defect chalcopyrite cadmium gallium telluride; r2SCAN+rVV10; bulk modulus 33 GPa
InGa2Al2Sb5 (C2); r2SCAN+rVV10; bulk modulus 54 GPa
Ti2Nb4V4O11 (C2/m); r2SCAN+U; bulk modulus 206 GPa
Ba2LaAuO4(O2) (Pc); r2SCAN meta-GGA; bulk modulus 71 GPa
Zr2O (Pnnm); r2SCAN meta-GGA; bulk modulus 165 GPa
AgCuZnGaS4 (I-4); r2SCAN+rVV10; bulk modulus 80 GPa
CaZnSi (P63/mmc); r2SCAN meta-GGA; bulk modulus 60 GPa
VSi(PO4)2 (Pccn); r2SCAN+U; bulk modulus 27 GPa
PbTi2GeO6 (R3); r2SCAN meta-GGA; bulk modulus 44 GPa
KSr2V4Si2N11 (P4bm); r2SCAN meta-GGA; bulk modulus 100 GPa
Ir2Pt6BeSi3 (R3m); r2SCAN meta-GGA; bulk modulus 239 GPa
Ta4CoGe (P4/mcc); r2SCAN meta-GGA; bulk modulus 222 GPa
chalcopyrite magnesium silicon phosphide (I-42d); r2SCAN+rVV10; bulk modulus 80 GPa
PtIn2Se4 (I4/m); r2SCAN+rVV10; bulk modulus 34 GPa
ThAl4C4 (I4/m); r2SCAN meta-GGA; bulk modulus 172 GPa
InTi3N2 (P63/mmc); r2SCAN meta-GGA; bulk modulus 179 GPa
Fe3Pd2 (P4/mmm); r2SCAN meta-GGA; bulk modulus 173 GPa
MgCoCr4O8 (F-43m); r2SCAN+U; bulk modulus 192 GPa
Lu2BC2 (I4/mmm); DFT (PBEsol); bulk modulus 135 GPa
UMnC2 (P4/nmm); r2SCAN meta-GGA; bulk modulus 142 GPa
K2TeSe2 (Cmc21); r2SCAN+rVV10; bulk modulus 20 GPa
(OF2)(SF6) (P-1); r2SCAN+rVV10; bulk modulus 10 GPa
In7As5S3 (Cm); r2SCAN+rVV10; bulk modulus 46 GPa
Sc2Zr3Sn3B (P63/mcm); r2SCAN meta-GGA; bulk modulus 100 GPa